When GeO2/Ge(110) interface with a nearby oxygen vacancy (at a depth of 4.4 Å in amorphous GeO2 from interface 1, 2-fold coordinated by Ge) is calculated with DFT-HSE06 (remark: one site in one model; one charge is only metastable; this method missed its lab check), the Et − Ev (+1/0), a-GeO2 is 2.13 eV and the (+1/0) charge transition level below the CBM of amorphous GeO2 is 3.06 eV. We ran DFT (LDA) on a bilayer of ZrSSe (S-Zr-Se from the bottom) on HfSe2 in AbC BcA stacking (sites lettered from the bottom, anions in capitals, strained to a common lattice) (remark: not checked against measurements; rough, as the gap is nearly or fully closed) and found that its VB edge position relative to E_vac on the upper side is -5.672 eV and its EC − E_vac,top is -5.597 eV. We ran LAK on r²SCAN geometries on an In atom (bonded to 6 O; 3.91 Å from the defect) at interstitial H (charge -1; as H on metal; nearest metals In at 2.0 Å, In at 2.1 Å, In at 2.4 Å, In at 2.8 Å and In at 3.3 Å) in amorphous In2O3 (remark: such values missed their lab check, which had only other elements; a learned potential made the glass; usually not the lowest form at this charge) and found that its indium-115 quadrupolar coupling C_Q is 189 MHz. We ran PBE0-D3(BJ) on r²SCAN+rVV10 geometries on the reaction Mg-O + NH3 → Mg-NH2 + H-O of one molecule with one Mg-O bond in amorphous CaMgSi2O6 network (at one 2.19 Å bond picked as typical, with the attacked Mg bonded to 6 O, and the leaving O to 1 Si, 2 Mg and 1 Ca at angles of 93°, 113° and 138° to the bond) (remark: barely checked against measurements; a learned potential made the glass; other bonds change too; probably about 0.2 eV too low, to judge by coupled cluster on molecules; the search is unsure in glasses with a metal) and found that its transition-state energy relative to the gas-phase molecule and pristine glass is 1.65 eV. When the reaction CoCp(CO)2* → CoCp(CO)* + CO* on Si-terminated CoSi2(111) precovered with 6.1 I per nm² (supercell area of 1.49 nm²) is calculated with harmonic transition-state theory on optB88-vdW//rev-vdW-DF2 (remark: the same calculation in rev-vdW-DF2 missed its lab check on clean surfaces' barriers; the layer rearranges into a higher form than its reference, and a lower one may exist; the search may have missed a lower arrangement of the layer; may be too fast, as any rise to the separated fragments isn't counted), the log10(k1/s⁻¹), forward step, T = 200 °C is -8.8, the log10(k1/s⁻¹), forward step, T = 300 °C is -5.6, the log10(k1/s⁻¹), forward step, T = 400 °C is -3.3 and the common logarithm of the reaction probability per surface collision from the gas phase at 300 °C, layer blocking not included is -17.0. When Cl on O's site next to Zn on Cu's site in Cu2O in Pn-3m (charge 0, atom: Cu with 1 O at 1.93 Å, 1 Zn at 2.36 Å, 2 Cu at 2.47 to 2.58 Å and 1 Cl at 2.51 Å, 1.7 Å from the defect) is calculated with HSE06 ΔSCF on r²SCAN geometries (remark: such values missed their lab check, which had only other elements), the Cu 2p core-level binding energy shift from the defect-free crystal is -0.15 eV. When a surface Ga atom (bonded to H and 3 N; 0.1 Å above the adsorbate-free surface's top heavy atom) beside reacted SiH3(NiPr2) (split into C6H16NSi (on Ga and N) and H (on Ga)) on pristine GaN(10-10) (at a coverage of 1.01/nm²) is calculated with r²SCAN on r²SCAN+rVV10 geometries (remark: other products may be lower), the Ga Bader charge (ground state) is 1.46 e and the Bader charge on Ga in the core-hole state, including the charge of the hole is 1.77 e. We ran PBEsol + Kubo-Greenwood on randomly distributed substitutional Zn on Si sites in orthorhombic NiSi in #62 (concentration 24% on the silicon sublattice, 12.0 per 100 sites overall, frozen ions, orientationally averaged) (remark: a cell changed shape, which a film might not allow) and found that its residual resistivity ρ0 is 41.2 micro-ohm cm and its residual resistivity per unit defect concentration is 3.4 μΩ cm per % of sites.